Simulation summary

r2SCAN meta-GGA predicts that N on O's site in amorphous In-Ga oxide (In:Ga = 1:2) (charge -1, as a nitride ion, with N bonded to Ga at 1.86 Å, Ga at 1.90 Å, Ga at 1.95 Å, Ga at 1.97 Å) (remark: a learned potential made the glass) has a harmonic frequency of the defect's highest localized mode with the host clamped of 778 cm-1 and a Bader charge on that N atom of -1.67 e.
r2SCAN meta-GGA predicts that a Ga atom (bonded to 4 O; 3.92 Å from the defect) at an O vacancy (charge +2; the missing O was bonded to 3 In; nearest metals In at 2.3 Å, In at 2.5 Å, In at 3.0 Å, In at 3.2 Å and In at 3.5 Å) in amorphous InGaZnO_x (In/Ga/Zn molar ratio 10/1/1) (remark: such values missed their lab check; a learned potential made the glass; the sign means little, as η is near 1) has a C_Q (e²qQ/h) of ⁷¹Ga of 11.3 MHz and an EFG tensor asymmetry of 1.
optB88-vdW//rev-vdW-DF2 gives ScCp2Cl* + AlI3* → ScCp2* + AlClI3* on the Al/Sc-terminated Al3Sc(111) surface (remark: the same calculation in rev-vdW-DF2 missed its lab check; further bonds break past the saddle) an activation energy relative to the separately adsorbed reactants of 0.81 eV.
scalar-relativistic PBE0 predicts that a pair of neutral Nb and In atoms in vacuum (lowest electronic state found, relative to the separate atoms) (remark: not checked against measurements) has a potential energy of interaction with the atoms 0.8 Å apart of 582.0 eV, a potential energy of interaction with the atoms 0.9 Å apart of 355.2 eV, a potential energy of interaction with the atoms 1 Å apart of 225.9 eV, a potential energy of interaction with the atoms 1.1 Å apart of 148.4 eV, a potential energy of interaction with the atoms 1.2 Å apart of 99.52 eV and a potential energy of interaction with the atoms 1.3 Å apart of 67.21 eV.
transition-state theory on HSE06-D3(BJ)//r²SCAN+rVV10 gives the reaction O-H* + ZnEt2 → O-ZnEt* + C2H6 (first ligand exchange) on hydroxylated α-Al2O3(0001), with 15.3 bridging OH per nm² (1.37 nm² cell) (remark: r2SCAN+rVV10 missed its lab check on barriers) a log10 k (s⁻¹) for barrier crossing from the adsorbed state, 100 °C of 3.9, a log10 k (s⁻¹) for barrier crossing from the adsorbed state, 200 °C of 5.8, a log10 k (s⁻¹) for barrier crossing from the adsorbed state, 300 °C of 7.0 and a log10 k (s⁻¹) for barrier crossing from the adsorbed state, 400 °C of 7.8.
LAK on r²SCAN geometries predicts that an O atom (neighbours Ga at 1.89 Å (which has 4 O), In at 2.10 Å (4 O), In at 2.14 Å (3 O); 2.63 Å from the defect) at an O vacancy holding one H (charge 0; as H on metal; the missing O was bonded to 2 In and 1 Ga; nearest metals Ga at 1.6 Å, In at 2.3 Å, In at 3.2 Å, Ga at 3.3 Å and In at 3.6 Å) in amorphous InGaZnO4 of low density (4.75 g/cm³) (remark: not checked against measurements; a learned potential made the glass; this form is never the stable one in HSE06) has an isotropic ¹⁷O hyperfine constant a_iso of -109 MHz, a ¹⁷O hyperfine coupling A_xx (smallest-magnitude principal value) of -97.0 MHz, an oxygen-17 principal hyperfine parameter A of intermediate magnitude of -98.0 MHz and a principal ¹⁷O HFCC (largest in magnitude) of -131 MHz.
ωB97M-V/SMD//B3LYP-D4 gives the cleavage of the Si–O bond by aqueous H2PO4⁻ in the Si(OSiH3)3-OH cluster model of SiO2 (3 further explicit waters, etchant at 1 mol/L, associative path) (remark: this method missed its lab check; the change with temperature is unreliable) an activation free energy at 80 °C (largest rise from the reactants or any earlier minimum) of 64.0 kJ/mol, a log10 of the reaction rate per bond in 1/s from the Eyring equation at 80 °C with 1 M etchant of 3.4, an activation free energy at 160 °C (largest rise from the reactants or any earlier minimum) of 81.1 kJ/mol and a log10 of the reaction rate per bond in 1/s from the Eyring equation at 160 °C with 1 M etchant of 3.2.
r²SCAN+rVV10 predicts that the reaction Si-CH3 + HCl → Si-Cl + CH4 of one molecule with one Si-CH3 bond in carbon-doped oxide (SiCOH) with one CH3 for every three Si (amorphous Si30C10O55H30 model) (at one 1.83 Å bond picked as typical, with the attacked Si bonded to 3 O and 1 C, and the leaving C to 3 H and 1 Si at angles of 110°, 110° and 112° to the bond, with the molecule beside it, before it reacts) (remark: the glass is a bond-switching model) has a Bader charge on Si at the site of attack of 3.14 e, an atoms-in-molecules (AIM) net charge of the leaving carbon of -0.78 e, an atoms-in-molecules (AIM) net charge of the molecule's chlorine of -0.39 e and a Bader charge on the transferred H atom of 0.37 e.
HSE06 hybrid DFT predicts that interstitial Mg in BN (F-43m) (in the lowest form on its migration path) (remark: not checked against measurements) has a ΔV_rel (q = +2, E_F = E_V) of 13.6 Å^3 and a relaxation volume ΔV_rel of the +2 charge state, Fermi energy at the conduction band edge of 14.6 Å^3.
ωB97M-V/SMD//B3LYP-D4 with no outer waters predicts that [HfF3(OH)(H2O)2](aq) (octahedral, singlet) has an E(HOMO) of -11.281 eV, a lowest unoccupied molecular orbital (LUMO) energy (state may be diffuse) of 0.611 eV, an implicit solvation energy of -173.8 kJ/mol and an electric dipole moment of 15.21 D.
ωB97M-V//ωB97X-D3(BJ) gives the gas-phase dissociative electron attachment e⁻ + Ir(allyl) → Ir⁻ + allyl (remark: not checked against measurements; includes a large, rough spin-orbit shift) a 0 K thermochemical threshold energy of 1.52 eV.
HSE06 ΔSCF on r²SCAN+rVV10 geometries predicts that an S atom (bonded to 2 H, and to Hf of the surface; donating an H bond to O) of intact adsorbed H2S on hydroxylated monoclinic HfO2(-111), with 2.3 terminal OH and 2.3 bridging OH per nm² (coverage 0.76 per nm²) (remark: its lab check passed, but had no case like this) has a S 2p3/2 BE (vs. E_vac of the adsorbate-free surface, one-point calibration to experiment) of 168.46 eV.
PBE0-D3(BJ)//ωB97X-D3(BJ) predicts that the gas-phase ligand exchange MoOF4 + SiH2Cl2 → MoOClF3 + SiH2ClF (remark: not checked against measurements) has a Δ‡H at 298 K (singlet PES, referenced to separated reactants) of 52.2 kJ/mol.
r2SCAN meta-GGA gives Mn at the Σ7 (321)[-111] symmetric tilt grain boundary in fcc Ir (substituting for Ir 0.5 Å from the boundary plane, one solute atom per 0.83 nm²) (remark: this method missed its lab check) a segregation energy relative to a substitutional site in bulk Ir (negative = favorable segregation) of 0.25 eV.
r2SCAN meta-GGA gives an O atom (bonded to 1 In and 2 Zn; to 1 In and 3 Zn without the defect; 3.40 Å from the defect) at interstitial H (charge -1; as a hydroxyl; nearest metals Zn at 2.5 Å, Zn at 2.6 Å, In at 2.7 Å, In at 2.9 Å and Zn at 2.9 Å) in amorphous InGaZnO_x (In/Ga/Zn molar ratio 2/1/3) (remark: not checked against measurements; a learned potential made the glass; it may ionize in a larger cell; metals trap two of the electrons, and in HSE06 such forms are almost never as stable as charge +1; without the cell's charged background, about 0.2 eV higher per unit of positive charge; with the core hole its sign may differ) a ΔE_B(O 1s, initial state) with respect to the pristine-film O average of -1.02 eV and an initial-state ΔBE(O 1s) vs. the same atom without the defect of -0.01 eV.
RPBE predicts that the Al vacancy on Al/Cu-terminated θ-CuAl2(101) (top atoms shifted to the lowest form found in the cut's own cell) (remark: not checked against measurements; its lowest form is Al vacancy plus Al on Cu's site plus Cu on Al's site; this form of the face wouldn't be stable in equilibrium) has an effective formation energy with chemical potentials set by the stoichiometric bulk crystal at 300 °C of 0.01 eV.
PW6B95-D3(BJ)//ωB97X-D3(BJ) gives the gas-phase insertion SiH2Cl2 + SiF2 → SiHCl2SiHF2 a ΔH_rxn at 298 K of -113.5 kJ/mol.
RPBE//rev-vdW-DF2 gives the net reaction MoBr4 → Mo + 2 Br2 (solid Mo, gas-phase MoBr4 and Br2) (remark: this method missed its lab check, putting depositions too far uphill) an electronic energy of reaction of 2.94 eV, a Gibbs free energy change at 200 °C for gaseous reactants and products each at 1 bar of 2.46 eV, a Gibbs free energy change at 300 °C for gaseous reactants and products each at 1 bar of 2.37 eV and a Gibbs free energy change at 400 °C for gaseous reactants and products each at 1 bar of 2.28 eV.
rev-vdW-DF2 with HSE06 band edges gives a titanium interstitial defect in zinc telluride (ZnTe) (with the pure elements as reservoirs) (remark: a lower state may be missing; not checked against measurements) a defect formation energy with E_F halfway between the VBM and CBM of 1.71 eV and a ground-state defect charge for E_F − E_V = E_g/2 of 1 e.
r²SCAN+rVV10 predicts that SiHCl3 adsorbed on bare Si(100) in the p(2×2) buckled-dimer reconstruction (1.18 nm² cell) has a non-dissociative adsorption energy (negative if bound) of -0.42 eV.
DLPNO-CCSD(T)/CBS//B3LYP-D4 plus ωB97M-V/SMD solvation predicts that the aqueous oxidation of the Si-Si bond of SiH2(SiH3)-SiH3 (a cluster model of silicon) by H2O2 with NH3 (3 further explicit waters, etchant at 1 mol/L, its parts already together, multistep oxidation) (remark: this method missed its lab check) has an activation free energy at 25 °C (largest rise from the reactants or any earlier minimum) of 85.4 kJ/mol and a log10 of the pseudo-first-order Eyring rate constant per bond in s⁻¹ at 25 °C and 1 mol/L preassociated etchant of -2.2.
GGA-PBEsol predicts that wurtzite GaN doped with 8.33% Lu on the cation sites ((0001) film at -1% biaxial strain, one quasi-random Ga44Lu4N48 cell, single domain) (remark: the same calculation in r2SCAN+rVV10 missed its lab check) has an effective d33 of a film clamped by its substrate, along the film normal of 2.32 pm/V.
rev-vdW-DF2 gives an Al1 Cu1(310) slab (C2/m, monoclinic) (outer planes as cut: Cu/Al/Cu/Al at depths of 0.0/0.2/0.6/0.9 Å, axes: 12.1 × 4.1 × 6.9 Å) (remark: not checked against measurements) a WF of 4.76 eV.
harmonic transition-state theory on rev-vdW-DF2 predicts that H atom transfer from adsorbed SiH2OCH3 to the Si-terminated NbSi2(10-12) surface, leaving SiHOCH3* (remark: this method missed its lab check on barriers; the surface itself rearranges) has a log10 of the forward rate coefficient in s⁻¹ at 200 °C of 10.3, a log10 of the forward rate coefficient in s⁻¹ at 300 °C of 10.9, a log10 of the forward rate coefficient in s⁻¹ at 400 °C of 11.3 and a log10 k_b (s⁻¹ per site, unit coverages) at 300 °C of 7.8.